First-principles data

We ran HISS on the (001) surface of LaRhGe2 [Cmcm] (6.5 Å film) and found that its calculated E_gap is 0.00 eV.
We ran DFT (PBEsol) on a (110)-oriented surface of AlAuCuMn [F-43m] (4.3 Å film) and found that its electronic DOS in a window of about ±0.2 eV centered on the Fermi energy is 0.516 states/eV per atom and its maximum atom-resolved spin moment is 3.963 Bohr magnetons.
When Zr_V in B2Rh5Sc2V [P4/mbm] (1 in 4) is calculated with hybrid DFT (HSE06) (remark: doubtful: the cell isn't fully relaxed), the substitution energy is -0.61 eV.
We ran DFT (PBEsol) on TaNiSi [R-3m] and found that its bulk modulus K is 188 GPa.
When a (100)-oriented surface of FeHf4 [I4/m] (3.8 Å film) is calculated with HISS (remark: doubtful: it includes the strain energy of another functional's geometry), the specific surface energy is 1.89 J/m².
When Si_Ga (4-fold site) in Al4Ga2N3P3 [Cm] (1 in 4) is calculated with vdW-DF2, the calculated maximum gap around the Fermi energy is 0.429 eV and the calculated gap between the highest occupied and lowest unoccupied levels is 0.000 eV.
We ran vdW-DF3-opt1 on a (010)-oriented surface of CaCuIn2 [Cmcm] (5.3 Å film) (remark: doubtful: the average over energy may be far from the value at the Fermi level itself, and can even change the other way) and found that its electronic DOS in a window of about ±0.2 eV centered on the Fermi energy is 0.597 states/eV per atom.
We ran DFT (LDA) on Se_Te in kotulskite (PdTe) [P63/mmc] (1 in 16) and found that its electronic DOS in a window of about ±0.4 eV centered on the Fermi energy is 0.518 states/eV per atom.
When the (110) surface of TiTaIr2 [P4/mmm] (8.2 Å film) is calculated with DFT (r2SCAN), the specific surface energy is 2.70 J/m².
We ran optB88-vdW on Heusler FeCo2Ge [Fm-3m] (remark: doubtful) and found that its DOS spin polarization near E_F is -67.28 %.
When a (110)-oriented surface of BK3P2 [C2/c] (6.2 Å film) is calculated with DFT (r2SCAN), the electron affinity is 1.24 eV.
When a film, in (10-10) orientation, of NTi2Zn (about 13 Å thick, with Zr for the outermost Ti) is calculated with DFT (PBEsol), the electronic DOS in a window of about ±0.2 eV centered on the Fermi energy is 0.587 states/eV per atom.